When an extra P atom in amorphous Ta4N (relaxed from the largest voids, mean over sites) is calculated with PBEsol on r²SCAN geometries (remark: not checked against measurements; a learned potential made the glass), the solution energy (against bulk P) is -2.58 eV.
When a regular Al-Sn bond near the interface of amorphous Al2O3 on SnO(001) (0.7 Å into the SnO from interface 1, total charge +1, reaction: Al-H-Sn → Al-Sn + H on a nearby anion) is calculated with r²SCAN+rVV10 (remark: one path at one site in one model; not checked against measurements), the forward barrier is 0.47 eV, the reverse barrier is 1.58 eV and the reaction energy (final less initial state) is -1.11 eV.
When gas-phase Sb(N(CH3)2)3 + CH3OH → Sb(N(CH3)2)2(CH3O) + HN(CH3)2 is calculated with PW6B95-D3(BJ)//ωB97X-D3(BJ), the reaction enthalpy at 298 K is -33.8 kJ/mol.
We ran ωB97X-D3(BJ) on the transition state for the gas-phase protolysis reaction SiCl3CH3 + HCl → SiCl4 + CH4 (reaction path with spin multiplicity 1) and found that its H-C distance (forming bond) is 1.26 Å and its H-C Mayer bond order (forming bond) is 0.46.
We ran RPBE//rev-vdW-DF2 on CH3CH(CH3)OH(a) → CH3CH(CH3)O(a) + H(a) on Ru(0001) precovered with 2.9 trimethylenemethane/nm² (1.02 nm² cell, tmm: trimethylenemethane) (remark: the reactant is unbound in this method, so this means little) and found that its activation barrier from the adsorbed reactant is 2.27 eV.
We ran PBEsol ΔSCF on HSE06 geometries on an O atom (bonded to 3 Al at 1.77 to 1.81 Å; 2.7 Å from the defect's centre; 1.1 Å into the amorphous Al2O3 from the interface) at an O vacancy (charge +2; 1.1 Å into the amorphous In3GaZn2O8 from the interface) in a stack of all-amorphous Al2O3-on-In3GaZn2O8 stack (remark: atoms' shifts narrowly missed their lab check; one small model of the interface; includes a wider rearrangement of the stack) and found that its core-level O 1s binding-energy shift (relative to the same atom without the defect) is 0.77 eV, its initial-state part of the O 1s shift (relative to the same atom without the defect) is 0.75 eV and its final-state (screening) part of the O 1s shift (relative to the same atom without the defect) is 0.02 eV.
We ran ωB97M-V/SMD//B3LYP-D4 on the oxidation of the Ge–H bond in the SiGe cluster model GeH2(SiH3)–H by ClO⁻ in water (extra explicit H2O: 3, etchant: 1 mol/L, mechanism: one-step oxidation) (remark: this method missed its lab check; B3LYP-D4 and ωB97M-V disagree, so the saddle may be misplaced; only the oxidant's O transfer was searched, and its Cl transfer may be much faster; ωB97M-V's barriers for Ge and SiGe are far above those from measured etch rates) and found that its Gibbs energy barrier at 25 °C (largest rise from the reactants or any minimum reached first) is 133.1 kJ/mol, its log10 of the Eyring rate per bond in s⁻¹ (25 °C, 1 mol/L of etchant) is -10.5 and its log10 of the second-order Eyring rate constant per bond in L mol⁻¹ s⁻¹ (25 °C, dilute limit) is -10.5.
When polar orthorhombic HfO2 (space group Pca2_1) with 3.12% of the cations replaced by Y and 1.56% of the anions replaced by H (all stresses relaxed to zero, one SQS model Hf31YO63H, homogeneous (not domain-wall) switching with polar and spacer layers swapped) is calculated with HSE06 on r²SCAN+rVV10 geometries (remark: not checked against measurements; may be too low, as this method's own top may lie elsewhere; another path to the same state is lower), the switching barrier is 52.2 meV per formula unit.